Relaxed structures from a DFT study of interstitial H near the interface of Si3N4 on Si(111)

They can include metastable forms and reference structures, such as a clean host or a free molecule. Learned potentials proposed many of the starting structures, and made any amorphous part.

A periodic cell (H26N83Si172, charge +1), relaxed in r2SCAN:
281
Lattice="11.5491 0 0 0 13.3358 0 -0.9832 0.6514 26.3475" pbc="T T T"
Si 1.613 3.39 0.497
Si 7.432 6.509 0.457
Si 11.148 6.685 0.483
Si 3.627 6.93 0.587
Si 11.216 0.306 0.729
Si 5.281 3.605 0.701
Si 1.802 10.185 0.674
Si 5.702 10.215 0.701
Si 3.496 0.186 0.757
Si 9.33 10.235 0.924
Si 9.357 3.377 0.978
Si 7.489 0.183 1.131
Si 1.65 5.69 1.186
Si 11.327 9.001 1.271
Si 7.48 8.857 1.383
Si 5.45 5.762 1.536
Si 3.701 9.106 1.466
Si 1.576 12.401 1.489
Si 5.467 12.407 1.543
Si 3.491 2.381 1.563
Si 7.268 2.476 1.59
Si 9.325 5.657 1.587
Si 11.328 2.406 1.717
Si 9.426 12.419 1.8
Si 1.671 5.688 3.671
Si 11.324 9.011 3.722
Si 7.446 8.984 3.789
Si 3.639 9.056 3.824
Si 3.557 2.386 3.911
Si 7.386 2.415 3.932
Si 5.511 5.748 3.895
Si 9.348 5.706 3.927
Si 1.63 12.397 3.862
Si 5.483 12.409 3.886
Si 11.303 2.377 4.027
Si 9.421 12.39 4.08
Si 1.692 7.904 4.536
Si 3.566 4.616 4.635
Si 9.392 7.946 4.613
Si 7.417 11.249 4.606
Si 3.57 11.274 4.615
Si 1.67 1.254 4.745
Si 5.485 1.286 4.708
Si 7.412 4.618 4.707
Si 11.312 4.625 4.65
Si 5.525 7.957 4.682
Si 11.33 11.209 4.68
Si 9.325 1.302 4.75
Si 1.687 7.904 6.93
Si 3.586 4.593 7.023
Si 7.428 4.606 7.047
Si 11.279 4.601 7.016
Si 9.364 7.936 6.977
Si 5.511 7.958 7.036
Si -0.237 11.264 7.019
Si 3.588 11.277 6.96
Si 7.407 11.278 6.984
Si 1.675 1.264 7.091
Si 5.512 1.283 7.062
Si 9.328 1.278 7.101
Si -0.252 6.821 7.743
Si 1.686 10.139 7.716
Si 9.347 10.17 7.707
Si 1.644 3.505 7.835
Si 3.598 6.804 7.795
Si 7.424 6.826 7.784
Si 5.49 10.191 7.812
Si -0.27 13.504 7.838
Si 3.61 13.469 7.811
Si 5.525 3.501 7.874
Si 9.337 3.494 7.864
Si 7.399 13.486 7.888
Si 1.687 10.169 10.039
Si 9.345 10.169 10.03
Si -0.264 6.81 10.086
Si 7.395 6.806 10.131
Si 3.633 13.463 10.15
Si 1.626 3.51 10.206
Si 9.3 3.467 10.24
Si 3.615 6.776 10.163
Si 5.488 10.198 10.182
Si -0.266 13.532 10.208
Si 5.568 3.484 10.27
Si 7.394 13.487 10.294
Si -0.258 9.064 10.701
Si 3.589 2.364 10.84
Si 3.556 9.014 10.836
Si 7.435 9.041 10.802
Si 9.331 5.725 10.875
Si 1.692 12.387 10.872
Si 9.364 12.352 10.896
Si 1.653 5.75 10.962
Si -0.315 2.438 11.068
Si 5.526 5.699 11.108
Si 5.469 12.373 11.166
Si 7.434 2.333 11.252
Si -0.271 9.044 12.987
Si 3.575 2.353 13.138
Si 3.488 9.029 13.149
Si 7.391 9.046 13.105
Si 9.318 5.796 13.202
Si 9.394 12.287 13.222
Si 1.688 12.421 13.209
Si 1.722 5.806 13.335
Si -0.345 2.56 13.478
Si 5.558 5.7 13.565
Si 5.41 12.357 13.639
Si 7.459 2.257 13.806
Si 9.361 8.043 13.876
Si -0.167 11.201 13.875
Si 1.591 1.355 13.956
Si 5.446 8.06 13.992
Si 7.449 11.187 14
Si 3.546 4.503 14.071
Si 1.539 8.038 14.06
Si -0.284 5.019 14.184
Si 3.424 11.105 14.183
Si 9.587 0.996 14.323
Si 5.267 1.304 14.43
Si 7.606 4.62 14.353
H 7.685 10.804 15.415
N 9.701 8.231 15.595
N 5.439 8.662 15.621
N 0.25 11.129 15.603
N 1.669 1.534 15.701
N 3.244 4.012 15.714
N -0.566 5.854 15.816
N 1.085 8.361 15.808
N 3.067 10.408 15.821
N 10.075 13.509 15.86
H 9.407 9.131 15.965
N 4.537 1.493 16.088
N 8.051 4.794 16.088
H 6.263 8.408 16.162
H 1.426 0.747 16.312
Si 3.017 2.347 16.264
Si -0.409 7.601 16.309
Si 1.413 10.032 16.326
H -0.36 3.085 16.52
H 6.759 13.254 16.549
Si 4.377 9.55 16.632
Si 9.726 4.995 16.664
Si -0.382 12.312 16.653
N 7.012 2.085 16.885
N 10.277 3.366 16.865
N 7.425 12.625 16.978
Si 7.2 3.796 17.232
Si 9.024 13.179 17.165
Si 3.827 4.377 17.278
H 7.651 1.595 17.492
Si 5.385 2.138 17.466
N 5.491 3.96 17.455
H 3.28 7.649 17.53
H 2.127 5.849 17.642
H 8.234 7.836 17.556
H 3.595 12.503 17.589
N 5.319 10.529 17.673
N 9.923 11.826 17.74
N 0.828 13.03 17.681
N 3.709 8.52 17.815
N 3.068 2.901 17.915
N 1.067 10.367 18.022
Si 6.734 11.428 17.985
H 0.48 0.534 18.136
N 3.011 5.626 18.088
N -0.663 8.137 18.058
N 9.605 5.784 18.187
Si 9.727 2.681 18.313
N 9.366 1.013 18.384
Si 9.326 7.416 18.426
N 3.305 12.148 18.494
N 8.221 3.57 18.637
N 7.955 10.323 18.555
Si 1.655 11.898 18.702
H 10.118 5.352 18.948
Si 0.143 9.324 19.049
N 4.956 1.63 19.125
H 0.172 3.502 19.22
Si 4.562 11.198 19.154
Si 9.343 11.178 19.173
Si 4.485 8.418 19.326
N 5.962 12.203 19.311
H 7.287 1.014 19.42
N 6.175 8.111 19.368
Si 3.557 2.623 19.535
N -0.564 2.86 19.488
Si 7.41 9.229 19.693
Si 3.084 5.649 19.808
Si 8.653 0.645 19.908
H 1.427 1.841 19.979
N 8.519 7.745 20.019
N 10.405 10.116 20.045
Si 5.589 13.676 20.077
Si 7.803 4.179 20.16
N 6.581 5.406 20.195
N 3.742 7.178 20.198
N 4.002 4.205 20.285
N 4.218 9.868 20.266
N 8.634 12.316 20.302
N 1.238 9.021 20.369
N 1.537 11.964 20.424
N 2.273 2.018 20.517
Si 6.852 6.998 20.467
N 1.54 6.149 20.566
H 9.117 7.843 20.847
N 9.292 4.54 20.92
Si 2.231 7.724 20.881
N 9.129 1.817 21.1
Si 10.364 3.149 21.061
N 6.775 3.267 21.223
Si 5.494 4.422 21.203
N 7.238 9.93 21.215
N 4.402 12.938 21.171
Si 1.4 10.506 21.387
N 6.566 0.685 21.5
Si 2.801 12.529 21.578
Si 7.795 11.532 21.713
N 0.365 3.925 21.811
Si 10.266 10.08 21.812
Si 0.693 5.585 21.942
Si 7.596 1.969 21.953
Si 3.814 9.685 22.037
N 6.551 7.344 22.136
Si 2.018 1.965 22.233
N 2.788 10.97 22.331
N 2.761 8.303 22.411
Si 9.432 5.052 22.517
N 0.198 10.435 22.54
Si 5.508 13.136 22.495
N -0.821 6.2 22.554
Si 6.636 8.97 22.552
N 9.17 11.163 22.602
N 2.443 13.687 22.728
N 9.643 8.692 22.779
N 5.186 4.995 22.85
N 6.568 11.912 22.967
H 2.648 5.518 23.117
N 5.121 9.563 23.066
N 0.559 1.893 23.197
N 3.31 2.703 23.234
N 9.936 3.566 23.33
N 8.063 5.509 23.319
N 1.728 5.916 23.302
Si 6.461 6.109 23.395
Si 0.091 3.51 23.497
N 7.806 1.886 23.643
Si 10.51 7.475 23.683
Si 2.01 7.571 23.804
Si 8.943 9.929 23.806
N 4.97 13.901 23.941
Si 3.308 1.072 24.001
Si 4.382 3.854 23.989
N 7.322 9.548 24.079
Si 5.985 10.68 24.059
N 0.451 8.212 24.16
Si 0.232 9.954 24.202
Si 6.349 1.509 24.532
Si 9.116 2.648 24.563
N 5.594 2.97 24.838
Si 0.573 1.69 24.905
N 10.209 10.183 24.916
Si 8.361 5.702 25.007
H 3.938 8.012 25.001
H 2.075 11.194 24.997
N 6.734 6.448 25.15
N 9.691 6.873 25.142
N 0.614 3.481 25.161
H 6.266 3.639 25.21
N 2.998 7.677 25.195
H 4.961 12.272 25.205
N 10.336 1.453 25.341
H 3.379 5.574 25.316
N 1.172 10.84 25.286
H 10.167 11.112 25.32
N 2.168 0.986 25.36
N 3.882 4.697 25.383
N 5.09 11.272 25.363
N 8.563 4.026 25.569
H 7.657 13.31 25.585
N 7.053 0.747 25.838
H 8.16 11.278 25.833

A periodic cell (H26N83Si172, net moment 1 μB), relaxed in r2SCAN:
281
Lattice="11.5491 0 0 0 13.3358 0 -0.9832 0.6514 26.3475" pbc="T T T"
Si 1.603 3.396 0.502
Si 7.42 6.517 0.462
Si 11.139 6.695 0.487
Si 3.615 6.938 0.588
Si 11.209 0.315 0.737
Si 5.27 3.613 0.709
Si 1.789 10.193 0.677
Si 5.691 10.219 0.706
Si 3.489 0.193 0.762
Si 9.32 10.244 0.931
Si 9.346 3.385 0.985
Si 7.479 0.19 1.14
Si 1.639 5.697 1.187
Si 11.317 9.008 1.281
Si 7.471 8.863 1.388
Si 5.438 5.771 1.54
Si 3.69 9.114 1.469
Si 1.569 12.408 1.495
Si 5.458 12.412 1.549
Si 3.48 2.388 1.568
Si 7.258 2.484 1.597
Si 9.315 5.666 1.589
Si 11.319 2.415 1.722
Si 9.42 12.428 1.805
Si 1.661 5.695 3.67
Si 11.314 9.02 3.727
Si 7.437 8.99 3.793
Si 3.63 9.064 3.827
Si 3.548 2.395 3.914
Si 7.377 2.423 3.937
Si 9.34 5.714 3.929
Si 5.502 5.757 3.899
Si 1.622 12.405 3.867
Si 5.474 12.415 3.892
Si 11.294 2.386 4.031
Si 9.413 12.397 4.086
Si 1.684 7.909 4.534
Si 3.558 4.625 4.631
Si 11.306 4.633 4.648
Si 9.386 7.953 4.613
Si 3.562 11.28 4.616
Si 7.411 11.253 4.603
Si 1.663 1.262 4.744
Si 5.477 1.292 4.707
Si 9.318 1.309 4.75
Si 7.406 4.626 4.705
Si 5.517 7.964 4.682
Si 11.324 11.216 4.681
Si 1.683 7.909 6.928
Si 3.581 4.601 7.017
Si 7.426 4.614 7.045
Si 11.278 4.61 7.014
Si 9.362 7.942 6.978
Si 5.506 7.963 7.035
Si -0.24 11.272 7.019
Si 3.582 11.282 6.959
Si 7.404 11.282 6.98
Si 1.671 1.272 7.09
Si 5.506 1.29 7.059
Si 9.325 1.283 7.099
Si -0.251 6.828 7.741
Si 1.684 10.142 7.709
Si 9.347 10.176 7.704
Si 1.644 3.513 7.831
Si 3.595 6.808 7.79
Si 7.424 6.833 7.779
Si 5.489 10.195 7.805
Si -0.271 13.511 7.831
Si 3.606 13.475 7.803
Si 5.521 3.51 7.859
Si 9.34 3.5 7.854
Si 7.396 13.489 7.873
Si 1.685 10.173 10.032
Si 9.346 10.174 10.026
Si -0.256 6.816 10.086
Si 7.4 6.812 10.125
Si 3.631 13.466 10.14
Si 1.629 3.518 10.203
Si 5.561 3.498 10.25
Si 9.317 3.476 10.23
Si 3.618 6.78 10.157
Si 5.489 10.198 10.173
Si -0.263 13.54 10.202
Si 7.394 13.479 10.274
Si -0.256 9.069 10.697
Si 3.592 2.366 10.822
Si 3.557 9.018 10.825
Si 7.439 9.045 10.794
Si 9.34 5.731 10.864
Si 1.693 12.388 10.86
Si 9.371 12.358 10.884
Si 1.663 5.755 10.965
Si -0.302 2.439 11.07
Si 5.534 5.708 11.099
Si 5.47 12.371 11.147
Si 7.436 2.338 11.184
Si -0.271 9.06 12.984
Si 3.567 2.369 13.12
Si 3.486 9.035 13.139
Si 7.394 9.054 13.098
Si 9.338 5.808 13.189
Si 9.394 12.302 13.207
Si 1.686 12.425 13.196
Si 1.738 5.814 13.344
Si -0.333 2.565 13.485
Si 5.571 5.714 13.554
Si 5.411 12.347 13.614
Si 7.472 2.289 13.687
Si 9.364 8.051 13.869
Si -0.173 11.219 13.874
Si 1.605 1.351 13.957
Si 5.446 8.074 13.984
Si 7.457 11.196 13.99
Si 3.571 4.509 14.074
Si 1.537 8.051 14.057
Si -0.269 5.026 14.184
Si 3.416 11.11 14.174
Si 9.582 1.011 14.307
Si 7.623 4.635 14.325
Si 5.263 1.294 14.373
H 7.696 10.824 15.407
N 9.695 8.227 15.593
N 5.426 8.675 15.615
N 0.221 11.163 15.608
N 1.746 1.499 15.697
N 3.316 3.989 15.716
N -0.55 5.858 15.822
N 1.073 8.384 15.804
N 3.05 10.422 15.819
H 7.127 1.791 15.911
N 10.015 13.553 15.867
H 9.399 9.128 15.962
N 4.621 1.477 16.081
N 8.079 4.781 16.065
H 6.252 8.431 16.157
H 1.438 0.75 16.329
Si 3.084 2.321 16.263
Si -0.411 7.609 16.306
Si 1.388 10.059 16.321
H -0.347 3.08 16.556
Si 4.356 9.554 16.626
H 6.65 13.226 16.634
Si 9.748 4.992 16.663
Si -0.447 12.343 16.653
N 7.138 2.057 16.894
N 10.284 3.363 16.881
N 7.377 12.621 16.986
Si 7.251 3.782 17.218
Si 8.948 13.263 17.185
Si 3.879 4.347 17.291
Si 5.473 2.109 17.467
N 5.545 3.925 17.49
H 3.266 7.648 17.524
H 2.177 5.826 17.613
H 8.227 7.836 17.556
H 3.578 12.49 17.575
N 5.297 10.526 17.676
N 9.856 11.858 17.722
N 0.781 13.044 17.688
N 3.697 8.517 17.809
N 3.099 2.88 17.91
N 1.05 10.376 18.02
Si 6.721 11.41 17.993
N 3.048 5.601 18.083
N -0.672 8.14 18.056
H 0.415 0.528 18.166
N 9.599 5.781 18.184
Si 9.708 2.667 18.322
N 9.422 0.998 18.441
Si 9.319 7.414 18.423
N 3.285 12.155 18.487
N 8.211 3.565 18.649
N 7.943 10.311 18.557
Si 1.63 11.913 18.695
H 10.075 5.337 18.962
Si 0.131 9.331 19.046
N 4.993 1.619 19.118
H 0.144 3.543 19.225
Si 4.54 11.199 19.152
Si 9.325 11.19 19.162
Si 4.476 8.417 19.32
N 5.952 12.181 19.326
H 7.3 1.003 19.417
N 6.166 8.108 19.371
Si 3.582 2.606 19.53
N -0.574 2.88 19.493
Si 7.403 9.224 19.699
Si 3.088 5.641 19.805
Si 8.664 0.644 19.925
H 1.438 1.868 19.966
N 8.512 7.739 20.02
N 10.394 10.129 20.037
Si 5.611 13.665 20.08
Si 7.794 4.177 20.169
N 6.574 5.404 20.204
N 3.733 7.176 20.192
N 4.007 4.196 20.286
N 4.203 9.866 20.262
N 8.62 12.311 20.31
N 1.226 9.021 20.365
N 1.53 11.97 20.42
N 2.286 2.012 20.511
Si 6.842 6.995 20.471
N 1.538 6.142 20.56
H 9.111 7.838 20.848
N 9.283 4.543 20.928
Si 2.223 7.723 20.873
N 9.129 1.818 21.122
Si 10.357 3.153 21.066
N 6.771 3.264 21.235
Si 5.491 4.419 21.213
N 7.228 9.925 21.219
N 4.399 12.952 21.172
Si 1.391 10.512 21.381
N 6.573 0.68 21.51
Si 2.797 12.535 21.573
Si 7.782 11.531 21.713
N 0.363 3.926 21.815
Si 10.255 10.089 21.807
Si 0.689 5.586 21.941
Si 7.596 1.968 21.966
Si 3.804 9.685 22.034
N 6.541 7.343 22.139
Si 2.015 1.969 22.23
N 2.781 10.974 22.325
N 2.752 8.304 22.404
Si 9.425 5.056 22.524
N 0.188 10.442 22.535
Si 5.501 13.14 22.5
N -0.825 6.204 22.553
Si 6.625 8.969 22.554
N 9.157 11.165 22.604
N 2.437 13.69 22.727
N 9.635 8.696 22.773
N 5.179 4.996 22.855
N 6.553 11.907 22.968
H 2.645 5.525 23.115
N 5.108 9.561 23.066
N 0.556 1.896 23.198
N 3.304 2.707 23.235
N 9.932 3.573 23.338
N 8.058 5.515 23.325
N 1.724 5.921 23.299
Si 6.454 6.111 23.401
Si 0.087 3.513 23.501
N 7.801 1.891 23.655
Si 10.503 7.481 23.681
Si 2.003 7.577 23.801
Si 8.932 9.928 23.804
N 4.962 13.907 23.943
Si 3.299 1.075 24.003
Si 4.372 3.857 23.996
N 7.311 9.547 24.079
Si 5.972 10.678 24.062
N 0.445 8.219 24.152
Si 0.222 9.96 24.199
Si 6.341 1.513 24.54
Si 9.112 2.656 24.572
N 5.584 2.973 24.842
Si 0.567 1.695 24.909
N 10.198 10.181 24.913
Si 8.354 5.711 25.016
H 3.93 8.012 25.003
H 2.061 11.202 25
N 9.684 6.883 25.141
N 0.61 3.486 25.163
H 6.253 3.643 25.221
N 6.725 6.455 25.152
N 2.988 7.685 25.194
H 4.959 12.274 25.21
N 10.33 1.46 25.345
H 3.364 5.574 25.319
N 1.157 10.849 25.285
H 10.153 11.102 25.332
N 2.162 0.99 25.362
N 3.873 4.701 25.386
N 5.076 11.272 25.364
N 8.555 4.033 25.574
H 7.648 13.314 25.596
N 7.037 0.746 25.845
H 8.15 11.281 25.837

A periodic cell (H26N83Si172, charge +1), relaxed in r2SCAN:
281
Lattice="11.5491 0 0 0 13.3358 0 -0.9832 0.6514 26.3475" pbc="T T T"
Si 1.611 3.391 0.499
Si 7.429 6.51 0.459
Si 11.146 6.686 0.482
Si 3.623 6.931 0.584
Si 11.215 0.308 0.734
Si 5.278 3.606 0.704
Si 1.798 10.187 0.672
Si 5.698 10.216 0.704
Si 3.494 0.187 0.76
Si 9.327 10.236 0.925
Si 9.352 3.381 0.987
Si 7.486 0.184 1.136
Si 1.648 5.691 1.184
Si 11.324 9.003 1.268
Si 7.477 8.858 1.383
Si 5.446 5.764 1.536
Si 3.696 9.107 1.464
Si 1.574 12.402 1.491
Si 5.464 12.408 1.546
Si 3.488 2.382 1.565
Si 7.263 2.477 1.594
Si 9.323 5.662 1.591
Si 11.326 2.409 1.72
Si 9.425 12.42 1.801
Si 1.669 5.691 3.668
Si 11.323 9.014 3.72
Si 7.444 8.985 3.789
Si 3.637 9.058 3.822
Si 3.555 2.389 3.912
Si 7.384 2.418 3.934
Si 9.347 5.711 3.929
Si 5.509 5.75 3.895
Si 1.628 12.399 3.863
Si 5.481 12.411 3.887
Si 11.301 2.381 4.028
Si 9.42 12.391 4.081
Si 1.691 7.906 4.534
Si 3.563 4.619 4.632
Si 11.312 4.629 4.649
Si 9.392 7.95 4.614
Si 3.567 11.276 4.615
Si 7.415 11.25 4.603
Si 1.668 1.257 4.746
Si 5.482 1.288 4.708
Si 9.324 1.304 4.749
Si 7.411 4.622 4.707
Si 5.522 7.959 4.681
Si 11.328 11.211 4.681
Si 1.686 7.908 6.929
Si 3.582 4.599 7.019
Si 7.429 4.611 7.046
Si 11.28 4.607 7.014
Si 9.366 7.94 6.978
Si 5.509 7.96 7.034
Si -0.238 11.267 7.019
Si 3.586 11.279 6.959
Si 7.405 11.278 6.979
Si 1.674 1.268 7.091
Si 5.509 1.286 7.06
Si 9.329 1.281 7.099
Si -0.25 6.826 7.747
Si 1.685 10.142 7.715
Si 9.346 10.174 7.708
Si 1.643 3.51 7.836
Si 3.597 6.808 7.796
Si 7.425 6.832 7.783
Si 5.489 10.193 7.809
Si -0.27 13.508 7.837
Si 3.607 13.472 7.809
Si 5.522 3.507 7.864
Si 9.341 3.498 7.858
Si 7.398 13.487 7.878
Si 1.685 10.173 10.037
Si 9.344 10.174 10.03
Si -0.256 6.816 10.091
Si 7.398 6.813 10.129
Si 3.629 13.465 10.146
Si 1.626 3.517 10.207
Si 9.315 3.477 10.234
Si 3.615 6.782 10.164
Si 5.487 10.198 10.177
Si -0.266 13.538 10.207
Si 5.558 3.498 10.256
Si 7.392 13.478 10.279
Si -0.26 9.071 10.706
Si 3.587 2.367 10.832
Si 3.553 9.019 10.836
Si 7.434 9.046 10.805
Si 9.336 5.734 10.873
Si 1.689 12.389 10.87
Si 9.366 12.357 10.894
Si 1.659 5.755 10.975
Si -0.308 2.44 11.079
Si 5.529 5.71 11.107
Si 7.433 2.338 11.193
Si 5.466 12.372 11.157
Si -0.276 9.061 12.992
Si 3.561 2.37 13.13
Si 3.482 9.037 13.149
Si 7.389 9.056 13.108
Si 9.332 5.81 13.197
Si 9.388 12.303 13.218
Si 1.682 12.426 13.206
Si 1.732 5.816 13.353
Si -0.337 2.569 13.495
Si 5.564 5.715 13.562
Si 5.407 12.349 13.624
Si 7.466 2.29 13.699
Si 9.359 8.053 13.878
Si -0.179 11.22 13.883
Si 1.599 1.352 13.968
Si 5.44 8.074 13.994
Si 7.451 11.198 14.001
Si 3.563 4.509 14.084
Si 1.532 8.053 14.066
Si -0.276 5.028 14.191
Si 3.412 11.112 14.185
Si 9.579 1.014 14.317
Si 7.617 4.638 14.336
Si 5.257 1.296 14.383
H 7.69 10.824 15.417
N 9.691 8.231 15.598
N 5.423 8.675 15.621
N 0.219 11.165 15.613
N 1.74 1.5 15.705
N 3.309 3.989 15.723
N -0.557 5.859 15.822
N 1.069 8.386 15.807
N 3.046 10.422 15.823
H 7.124 1.787 15.916
N 10.011 13.552 15.87
H 9.39 9.126 15.974
N 4.616 1.478 16.086
N 8.072 4.784 16.069
H 6.244 8.425 16.167
H 1.43 0.753 16.34
Si 3.079 2.321 16.273
Si -0.415 7.61 16.314
Si 1.385 10.06 16.328
H -0.346 3.086 16.562
Si 4.353 9.555 16.635
Si 9.743 4.991 16.667
Si -0.448 12.343 16.662
H 6.644 13.233 16.656
N 7.133 2.057 16.897
N 10.276 3.36 16.871
N 7.373 12.619 16.987
Si 7.247 3.782 17.223
Si 8.943 13.26 17.189
Si 3.876 4.347 17.298
Si 5.469 2.11 17.473
N 5.541 3.926 17.492
H 3.266 7.646 17.53
H 2.173 5.825 17.62
H 8.227 7.831 17.559
H 3.579 12.493 17.582
N 5.295 10.526 17.68
N 9.852 11.856 17.723
N 0.779 13.046 17.694
N 3.693 8.517 17.815
N 3.097 2.879 17.917
N 1.047 10.378 18.024
Si 6.72 11.408 17.998
N 3.046 5.603 18.087
N -0.673 8.139 18.059
H 0.41 0.528 18.175
N 9.602 5.78 18.188
Si 9.705 2.665 18.317
N 9.421 0.997 18.441
Si 9.318 7.412 18.43
N 3.284 12.155 18.491
N 8.211 3.565 18.649
N 7.942 10.309 18.559
Si 1.629 11.914 18.701
H 10.079 5.334 18.964
N 4.993 1.618 19.122
Si 0.131 9.33 19.05
H 0.148 3.542 19.21
Si 4.539 11.199 19.159
Si 9.323 11.188 19.165
Si 4.476 8.416 19.325
N 5.952 12.182 19.33
H 7.303 1.004 19.421
N 6.166 8.107 19.373
Si 3.582 2.605 19.536
N -0.571 2.881 19.48
Si 7.403 9.222 19.703
Si 3.089 5.64 19.809
Si 8.666 0.642 19.928
H 1.439 1.863 19.97
N 8.511 7.737 20.023
N 10.394 10.126 20.039
Si 5.614 13.665 20.085
Si 7.795 4.177 20.17
N 6.574 5.402 20.206
N 3.735 7.174 20.197
N 4.008 4.194 20.289
N 4.203 9.865 20.267
N 8.621 12.31 20.313
N 1.228 9.02 20.367
N 1.532 11.969 20.426
N 2.287 2.009 20.515
Si 6.842 6.994 20.473
N 1.538 6.141 20.561
N 9.286 4.54 20.927
Si 2.223 7.722 20.875
H 9.11 7.835 20.852
N 9.136 1.819 21.122
Si 10.364 3.153 21.052
N 6.774 3.263 21.236
Si 5.493 4.416 21.214
N 7.231 9.923 21.223
N 4.402 12.951 21.176
Si 1.394 10.51 21.384
N 6.577 0.679 21.515
Si 2.801 12.532 21.578
Si 7.785 11.529 21.717
N 0.359 3.923 21.812
Si 10.256 10.086 21.809
Si 0.688 5.583 21.938
Si 7.601 1.969 21.966
Si 3.805 9.682 22.038
N 6.542 7.341 22.142
Si 2.019 1.963 22.233
N 2.782 10.971 22.33
N 2.752 8.301 22.408
Si 9.429 5.051 22.524
N -0.824 6.202 22.55
N 0.19 10.437 22.538
Si 5.505 13.138 22.503
Si 6.627 8.966 22.557
N 9.16 11.162 22.608
N 2.44 13.686 22.733
N 9.637 8.693 22.777
N 5.181 4.992 22.858
N 6.557 11.905 22.973
H 2.642 5.516 23.116
N 5.11 9.558 23.07
N 0.56 1.895 23.2
N 3.308 2.703 23.238
N 8.058 5.509 23.324
N 1.722 5.914 23.3
N 9.936 3.579 23.352
Si 6.456 6.107 23.4
Si 0.089 3.512 23.5
N 7.805 1.892 23.656
Si 10.505 7.476 23.679
Si 2.003 7.57 23.801
Si 8.935 9.925 23.807
N 4.968 13.904 23.949
Si 3.305 1.072 24.004
Si 4.377 3.853 23.996
N 7.313 9.544 24.084
Si 5.975 10.676 24.063
N 0.446 8.214 24.159
Si 0.225 9.955 24.199
Si 6.346 1.512 24.54
Si 9.115 2.656 24.574
N 5.589 2.971 24.849
Si 0.573 1.693 24.908
N 10.202 10.181 24.918
Si 8.358 5.704 25.01
H 3.932 8.01 24.996
H 2.065 11.201 24.992
N 9.687 6.875 25.142
N 0.617 3.482 25.164
H 6.263 3.642 25.216
N 6.731 6.449 25.155
N 2.993 7.676 25.192
H 4.956 12.271 25.207
N 10.336 1.458 25.348
H 3.374 5.575 25.319
N 1.165 10.842 25.284
H 10.159 11.111 25.316
N 2.167 0.986 25.365
N 3.876 4.698 25.388
N 5.081 11.271 25.367
N 8.556 4.03 25.58
H 7.653 13.311 25.59
N 7.048 0.746 25.845
H 8.156 11.277 25.834
